## Ge₆S₂SeTe₃ (C2/m)
r2SCAN meta-GGA results
atomic volume: 23 Å³ per atom